Simulation summary

CsRbPdSe2 [C2/m], C2/m order with 71% unlike pairs; HSE06; calculated band-gap energy 1.9 eV
monoclinic Co5Pt2 [C2/m, monoclinic]; PBEsol+DMFT; largest lasting magnetic moment of any d shell in the paramagnetic regime 0.955 Bohr magnetons; largest instantaneous d-shell moment m_inst 1.691 Bohr magnetons; quasiparticle mass enhancement 2.430
tetragonal CeRu2P2 [I4/mmm, tetragonal]; LDA; ΔHf -1.0 eV per atom
NdGaO3 [Pnma], +2% biaxial strain in the (001) plane; PBEsol; net magnetic moment μ 0.6 μB per atom
trigonal Ca2PdAu3Al2 [P3m1, trigonal]; PBEsol; calculated band-gap energy 0.0 eV
Pt3HgIn2 [P4/mmm]; r2SCAN; ΔHf -0.3 eV per atom
monoclinic Y2Mo2C3 [C2/m, monoclinic]; PET-MAD-S 1.6 (machine-learned potential); ΔHf -0.5 eV per atom
monoclinic Cd2Hg3ZnTe6 [Cm, monoclinic], at 4 GPa; HSE06; calculated band-gap energy 0.9 eV
orthorhombic Ag7Cu [Pmmm, orthorhombic]; PET-OMAD-S (machine-learned potential); Debye characteristic temperature from elastic data 251.7 K
cubic LiCoC4O4 [P-43m, cubic], at 4 GPa; DD-RSH-CAM; calculated band-gap energy 7.5 eV
PtRh4 [I4/m]; SevenNet-0 (machine-learned potential); elastic tensor component C44 95.04 GPa; Poisson's ratio (Hill) 0.385; longitudinal sound velocity vl (polycrystalline) 4.909 km s⁻¹; S-wave velocity of the polycrystalline material 2.124 km s⁻¹; Debye characteristic temperature from elastic data 292.6 K
Bi2Sb2STe5, sheet; rev-vdW-DF2; EA 4.6 eV
IrNiPd4 [Amm2], +1.5% biaxial strain in the (001) plane; MACE-MPA-0 (machine-learned potential); energy difference ΔE with respect to the unstrained lattice 5.364 meV atom⁻¹; half-trace of the in-plane stress tensor (compression negative) 3.863 GPa
monoclinic Sn3ZrS4Se4 [P2/m, monoclinic]; PET-MAD-S 1.6+D3(BJ) (machine-learned potential) (remark: without LO-TO splitting); top zone-centre optical mode 326 cm⁻¹
Ti2Cu3 [P4/nmm], +1.12% shear strain between [100] and [001]; HSE06; net magnetic moment μ 0.1 μB per atom
ZrSnSe4, freestanding sheet, in-plane εxx = εyy = -0.5%; r2SCAN; density of states within about 0.2 eV of the Fermi energy 0.133 states/eV per atom; energy difference ΔE with respect to the unstrained lattice 0.580 meV atom⁻¹; avg. in-plane σ2D (tension > 0) -0.388 N/m
monoclinic La2Ti2SiO9 [C2/m, monoclinic]; PBEsol (remark: doubtful); direction-averaged hole mass mh (harmonic mean) 2.818 m_0
orthorhombic BaNiGe2 [Cmcm, orthorhombic]; r²SCAN+rVV10; ΔHf -0.5 eV per atom
trigonal La2STeH2 [P-3m1, trigonal]; PBEsol+D3(BJ); calculated band-gap energy 1.7 eV
Bi2AlS4Cl [C2/m], at 1.5 GPa; PBEsol (remark: doubtful: it relaxed to a cell whose proportions differ from the given one's by over 8%); volume 21 Å3/atom
Mg2CdSnSe4 [C2]; r2SCAN; density of states within about 0.4 eV of the Fermi energy 0.058 states/eV per atom; E − E(Pmm2 ordering) 4.637 meV atom⁻¹
orthorhombic Pb2SnS3 [Pmmn, orthorhombic], -1% biaxial strain parallel to (001); LDA; volume 24 Å3/atom
orthorhombic Cu2CoI4 [Fmm2, orthorhombic], +0.75% biaxial strain parallel to (001); HSE06; net magnetic moment μ 0.0 μB per atom
Ca2IrInO6 [C2/m]; PBEsol; Ca-site bond length averaged over the 5 nearest neighbours 2.356 Å
orthorhombic CdMg4S2Se3 [Imm2, orthorhombic]; r2SCAN (remark: doubtful); direction-averaged hole mass mh (harmonic mean) 0.705 m_0
orthorhombic MnRh2WO8 [Cmmm, orthorhombic], -2.4% biaxial strain parallel to (100); r2SCAN; distance from W to its farthest first-shell neighbor 1.926 Å; out-of-plane strain ε⊥ for the (100) orientation 1.111 %
rhombohedral Ge6SnSSe6 [R3m, rhombohedral]; MACE-MPA-0 (machine-learned potential); elastic tensor component C44 15.44 GPa; Poisson's ratio (Hill) 0.297; longitudinal sound velocity vl (polycrystalline) 3.003 km s⁻¹; S-wave velocity of the polycrystalline material 1.612 km s⁻¹; Debye characteristic temperature from elastic data 186.2 K
trigonal TiSn3SSe7 [P3m1, trigonal], -0.75% biaxial strain parallel to (0001); HSE06+D3; out-of-plane strain ε⊥ for the (0001) orientation 0.470 %
rhombohedral Pb3CdSe4 [R-3m, rhombohedral]; PBEsol; ΔHf -0.5 eV per atom
tetragonal LaAgGa2Al [I-4m2, tetragonal]; PBEsol; volume 20 Å3/atom
Zn2SiO4-V [Imma], +3% biaxial strain in the (001) plane, other dimensions held; r2SCAN; calculated band-gap energy 2.7 eV [experimental value: unstrained Zn2SiO4 (willemite, R-3): band gap 5.4 eV]
Pd3In2Sn3 [R-3m]; PBEsol+DMFT; largest lasting magnetic moment of any d shell in the paramagnetic regime 0.015 Bohr magnetons; largest instantaneous d-shell moment m_inst 0.658 Bohr magnetons; quasiparticle mass enhancement 1.008